Simulation summary

At the HSE06 hybrid DFT level, the monoclinic Al2O3 (010) surface (C2/c, No. 15) (11.5 Å slab) shows a surface energy of 1.7 J/m². Measurements on Al2O3 (phase not stated) find a mean surface energy of 0.905 J/m² (polycrystal).

At the DFT (PBEsol) level, Sn-site Ge (Ge_Sn) (site 3 of 3) in monoclinic BiSn5Mg6 (C2/m, No. 12) (sublattice concentration 1/10) shows a density of states within about 0.4 eV of the Fermi level of 0.412 states/eV per atom.

According to DFT (PBEsol), the tetragonal Cu2AuSiS4 (100) surface (I-42m, No. 121) (13.4 Å slab) has a surface energy of 0.6 J/m².

According to r2SCAN meta-GGA, a neutral As vacancy in In3GaN2As2 (Amm2) (32-atom cell) has a density of states within about 0.4 eV of the Fermi level of 0.181 states/eV per atom.

At the DFT (PBEsol) level, the (101) surface of U3Si (I4/mcm) (7.3 Å film) shows a work function of 3.4 eV.

At the HSE06 hybrid DFT level, the orthorhombic PtZrSi2 (001) surface (Cmcm, No. 63) (3.9 Å slab) shows a density of states within about 0.2 eV of the Fermi level of 0.386 states/eV per atom.

At the r2SCAN meta-GGA level, neutral Al on the Ta site (Al_Ta) in tetragonal Al6CuTa (P4/mmm, No. 123) (32-site supercell, all Δμ = 0 relative to the elemental phases) shows a formation energy of 0.8 eV.

At the MS-B86bl level, Nb2Au12ZnNi (I4/mmm) shows a density of states within about 0.4 eV of the Fermi level of 0.943 states/eV per atom.

According to DFT (PBEsol), the tetragonal MoAl2O6 (100) surface (P4_2/mnm, No. 136) (9.0 Å slab) has a calculated band gap of 0.7 eV.

At the DFT (PBEsol) level, the (001) surface of InSn2 (I4/mmm) (22.1 Å film) shows a density of states within about 0.2 eV of the Fermi level of 0.519 states/eV per atom.

According to HSE12s, the cubic CoRuSc2 (110) surface (Fm-3m, No. 225) (11.0 Å slab) has a work function of 3.8 eV.

According to PET-OMat-S (machine-learned potential), cubic Ga12Mg (Im-3, No. 204) (remark: without LO-TO splitting) has a highest zone-center phonon frequency of 215 cm⁻¹.

At the r2SCAN meta-GGA level, Ga-site Pb (Pb_Ga) in trigonal Sr3Ga3Ge2TaO14 (P321, No. 150) (sublattice concentration 1/6) shows a lattice constant a of 8.469 Å, a lattice constant c of 5.216 Å, a mean distance from the doped site to its 4 nearest neighbours of 2.183 Å and a change in volume per atom of 3.534 %.

At the r2SCAN+D3(BJ)-ATM level, a neutral Ga vacancy (V_Ga) (10-fold site) in trigonal Al2Ga3Y (P-3m1, No. 164) (36-site supercell, all Δμ = 0 relative to the elemental phases) (remark: doubtful: it includes the strain energy of another functional's geometry) shows a formation energy of 1.7 eV.

According to HSE06+D3(BJ), monoclinic VTeSe4 (C2/m, No. 12) has a density of states within about 0.2 eV of the Fermi level of 0.182 states/eV per atom, a spin polarisation near the Fermi level of 79.18 % and a largest spin moment on one atom of 1.764 μB.

At the DFT (PBEsol) level, a (11-20) slab of ZnKP (with a thickness of about 8 Å) shows an ionization potential of 3.8 eV.